Computed values

Formula, Case, Method, Remark, Result
β-Si3N4(0001) slab terminated by 6.0 NH2 and 6.0 NH per square nanometer of surface, "N atom (in C7H13HfN2; bonded to 2 H and Hf; donating an H bond to N) of the adsorbed product of the step N-Hf(C5H5)(NMe2)2* + NH3 → N-Hf(C5H5)(NH2)(NMe2)* + HNMe2 (earlier: HfCp(NMe2)3 binds at N-H and loses NMe2 as HNMe2), surface concentration Γ = 0.67 nm⁻²", HSE06 ΔSCF on r²SCAN+rVV10 geometries, "its lab check passed, but had no case like this; the product may have lower forms", "N 1s BE (vs. E_vac of the adsorbate-free surface, one-point calibration to experiment) 401.39 eV; N 1s binding energy shift relative to the substrate peak 0.96 eV"
amorphous SiO2 with 4.1 Si-CH3 groups/nm², "N atom (in a molecule with no bond to the surface; bonded to 2 C and Sn; one of 4 alike) of intact adsorbed Sn(NMe2)4, surface concentration Γ = 0.69 nm⁻²", HSE06 ΔSCF on r²SCAN+rVV10 geometries, "its lab check passed, but had no case like this; one small patch, and a learned potential made the glass", "N 1s BE (vs. E_vac of the adsorbate-free surface, one-point calibration to experiment) 402.83 eV"
bare C54-phase TiSi2(001), "N atom (bonded to 2 C and Si, and to Ti of the surface) of intact adsorbed SiMe2(NMe2)2, surface concentration Γ = 0.64 nm⁻²", r²SCAN ΔSCF on r²SCAN+rVV10 geometries, "its lab check passed, but had no case like this; the thin slab distorts; the surface is metastable, as it has a lower form; the hole is probably overscreened in this small cell", N 1s core-electron binding energy (CEBE) from EF on a scale anchored to one measured line 399.97 eV
hydroxylated α-Al2O3(0001) slab carrying 15.3 bridging OH groups per square nanometer of surface, "N atom (in C4H12NSi; bonded to H, C and Si; accepting an H bond from O) of the adsorbed product of the step O-H* + SiH2(NHtBu)2 → O-SiH2(NHtBu)* + tBuNH2, surface concentration Γ = 0.73 nm⁻²", PBEsol ΔSCF on r²SCAN+rVV10 geometries, "its lab check passed, but had no case like this; the product may have lower forms", "N 1s BE (vs. E_vac of the adsorbate-free surface, one-point calibration to experiment) 402.78 eV"
TiN(100) (clean surface), "N atom (bonded to C and N, and to Ti of the surface) of intact adsorbed 1,2,4-triazole, surface concentration Γ = 0.86 nm⁻²", PBEsol ΔSCF on r²SCAN+rVV10 geometries, "its lab check passed, but had no case like this", N 1s core-electron binding energy (CEBE) from EF on a scale anchored to one measured line 400.48 eV; N 1s binding energy shift relative to the substrate peak 3.05 eV
Ru(0001) with a quarter monolayer of atomic oxygen adsorbed at hcp hollows in a (2×2) arrangement, "N atom (bonded to 3 C and Al) of intact adsorbed AlH3(NMe3), surface concentration Γ = 0.99 nm⁻²", RPBE ΔSCF on r²SCAN+rVV10 geometries, "its lab check passed, but had no case like this; at best metastable, as a reacted form is lower; the hole is probably overscreened in this small cell", N 1s core-electron binding energy (CEBE) from EF on a scale anchored to one measured line 400.29 eV
"AlN(0001), with NH2 on three in four of the top Al atoms and NH3 on the rest", "surface N atom (bonded to 3 H and Al; donating an H bond to F, donating 2 H bonds to N; level with the adsorbate-free surface's top heavy atom) beside reacted XeF2 (split into Xe (with no bond to the surface), F (with no bond to the surface) and F (on Al)), coverage 1.00 per nm²", PBEsol ΔSCF on r²SCAN+rVV10 geometries, "its lab check passed, but had no case like this; the slab has an unscreened polarization field; the slab's own field lowers the top's lines by roughly 0.55 eV against the substrate's; other products may be lower", "N 1s BE (vs. E_vac of the adsorbate-free surface, one-point calibration to experiment) 403.94 eV; N 1s binding energy shift relative to the substrate peak 3.10 eV"
SiO2 on Si(001), added N atom (bonded to 3 Si at 1.81 to 1.82 Å; 4.2 Å into the Si from the interface) at N on Si's site with added H (charge 0; 3.5 Å into the Si from the interface) in a stack, r²SCAN ΔSCF on HSE06 geometries, atoms' shifts narrowly missed their lab check; one small model of the interface, "EB(N 1s) relative to the Si VBM, calibrated with one experimental line 397.28 eV"
pristine Mo(110), "N atom (bonded to 2 C and Hf, and to Mo of the surface; one of 3 alike) of intact adsorbed HfCp(NMe2)3, surface concentration Γ = 0.89 nm⁻²", RPBE ΔSCF on r²SCAN+rVV10 geometries, "its lab check passed, but had no case like this", N 1s core-electron binding energy (CEBE) from EF on a scale anchored to one measured line 398.92 eV
"CoSi2(111) without adsorbates, its outer trilayer consisting of one Co plane between two Si planes", "N atom (bonded to 2 C and Ta; N-C 1.45 to 1.46 Å, N-Ta 1.98 Å) of intact adsorbed Ta(NMe2)5, surface concentration Γ = 0.91 nm⁻²", PBEsol ΔSCF on r²SCAN+rVV10 geometries, "its lab check passed, but had no case like this; at best metastable, as a reacted form is lower; the hole is probably overscreened in this small cell; a charge-transfer final state, so the main line may lie higher", N 1s core-electron binding energy (CEBE) from EF on a scale anchored to one measured line 399.29 eV
"bare, unpassivated (-111) surface of the monoclinic polymorph of HfO2", "N atom (in C9H24HfN3; bonded to 2 C and Hf, and to Hf of the surface; one of 2 alike) of the adsorbed product of the step Hf(NEtMe)4 → Hf(NEtMe)3* + NEtMe*, surface concentration Γ = 0.76 nm⁻²", PBEsol ΔSCF on r²SCAN+rVV10 geometries, "its lab check passed, but had no case like this; the product may have lower forms", "N 1s BE (vs. E_vac of the adsorbate-free surface, one-point calibration to experiment) 403.45 eV"
orthorhombic-phase Hf0.5Zr0.5O2 with TiN(111) top and bottom electrodes and 5.6 O atoms added per nm², N atom (bonded to 6 Ti at 2.14 to 2.19 Å; 3.5 Å into the electrode from the electrode's outer plane that the polarization points towards) in a stack, PBEsol ΔSCF on r²SCAN geometries, atoms' shifts narrowly missed their lab check; one small model of the interface; the oxide has a head-to-head domain wall, "BE(N 1s) from the Fermi level after calibration against a single measured line 397.25 eV; XPS binding-energy shift of N 1s referenced to the average line in the electrode's interior 0.01 eV; nitrogen 1s binding energy shift excluding final-state screening, measured from the average line inside the electrode 0.01 eV; final-state component of the N 1s CLS (vs. mean line in the electrode interior) 0.00 eV"